DFT results

Task: estimate the MACE-MPA-0 (machine-learned potential) result for TaNbCN in No. 160 (-1% biaxial strain in the (0001) plane).
Answer: elastic strain energy 2.874 meV per atom and average in-plane normal stress (+ tensile, − compressive) -4.218 GPa